DFT (LDA) run on Ag2CuMg4 [#166], calcium incorporated on the magnesium sublattice (11-fold site), substitution level 1/16 (remark: doubtful: it includes the strain energy of another functional's geometry) finished: substitution energy E_sub = 0.02 eV
DFT-r2SCAN run on CoO2Pd delafossite finished: average DOS within approximately ±0.4 eV of the Fermi level = 0.182 states/eV per atom
vdW-DF-C09 run on Br2Cl4K2Ru [#139] finished: average DOS within approximately ±0.2 eV of the Fermi level = 0.609 states/eV per atom, spin polarization around the Fermi energy = -99.44 %, largest atomic spin magnetic moment = 1.339 μ_B
PBEsol+DMFT run on HMnOCl [Cmc21], Fe substituting for Mn, 1 in 8 finished: largest local d moment surviving at long times in the paramagnet = 4.874 μ_B, largest equal-time local magnetic moment of any d shell = 4.887 μ_B
PBE0 run on TiAgF6 [P-1], neutral Cu interstitial, 32-atom cell finished: theoretical ε(lowest unoccupied) − ε(highest occupied) = 0.625 eV, largest atomic spin magnetic moment = 0.837 μ_B
DFT-HSE06 run on BiRuSc2 [#123] finished: average DOS within approximately ±0.4 eV of the Fermi level = 0.263 states/eV per atom
DFT (LDA) run on CaGeSeO6 [P312] (remark: doubtful: it includes the strain energy of another functional's geometry) finished: E_form = -1.75 eV per atom
DFT-r2SCAN run on AlGa2Mg3 [#72] finished: unit-cell edge length a = 5.734 angstrom, b-axis lattice constant = 14.07 angstrom, lattice parameter c = 5.834 angstrom, mass density = 3.377 g/cm3, average nearest-neighbor distance = 2.713 angstrom, shortest interatomic contact = 2.677 angstrom
MS0 run on CaPt3PdB [P6/mmm], neutral Pt-on-Pd antisite, 36-atom cell, from the pure elements (remark: doubtful: it includes the strain energy of another functional's geometry) finished: E_f = 0.03 eV
MACE-MPA-0 (machine-learned potential) run on Ru4NiAl5 [P4/mmm], (110) surface, 8.4 Å film finished: specific surface energy = 2.15 J/m^2
DFT-PBEsol run on Ca2I6Mn, tellurium incorporated on the iodine sublattice in a sheet, substitution level 1/24 finished: substitution energy E_sub = 1.84 eV
r2SCAN+SOC run on NiAu3As8 [R-3], neutral Au vacancy, 24-atom cell finished: average DOS within approximately ±0.4 eV of the Fermi level = 0.378 states/eV per atom